Computed values

formula	system	theory	remark	result
amorphous Si3N4 with 4.3 NH2 and 4.3 NH per nm²	reaction [C6H3N3]H* + RuO4 → [C6H3N3]ORuO2(OH)* at a full inhibitor layer of benzotriazole (bound by benzotriazole + NH2* → C6H4N3* + NH3; 3.4 per nm²), 1.16 nm² cell, gas at 10 Pa	transition-state theory on rev-vdW-DF2//r2SCAN+rVV10	not checked against measurements; its edge-sharing tetrahedra may be unusually reactive; one patch of a glass that a learned potential made; the slab has a lower form; with estimated vibrations	Arrhenius activation energy of the reaction from the adsorbed state (250 °C) 0.85 eV; log10 of the rate constant of the reaction from the adsorbed state in s⁻¹ (250 °C) 3.6; log10 of the reverse rate constant in s⁻¹ (250 °C) -2.2; log10 of the reaction probability per collision (250 °C) -8.0
a-SiO2 with a surface OH coverage of 4.1 per nm²	reaction O-H* + Ru(dmpd)2 → O-Ru(dmpd)* + Hdmpd (Ru(dmpd)2 = bis(2,4-dimethylpentadienyl)ruthenium) at a full inhibitor layer of (dimethylamino)trimethylsilane (bound by SiMe3(NMe2) + H* → SiC3H9* + C2H7N; 2.8 per nm²), A = 1.45 nm², P = 10 Pa	transition-state theory on HSE06-D3(BJ)//r2SCAN+rVV10	not checked against measurements; from a constrained structure, not a true saddle; one patch of a glass that a learned potential made; the slab has a lower form; with estimated vibrations	Arrhenius activation energy of the reaction from the adsorbed state (250 °C) 3.47 eV; log10 of the rate constant of the reaction from the adsorbed state in s⁻¹ (250 °C) -19.9; log10 of the reaction probability per collision (250 °C) -33.7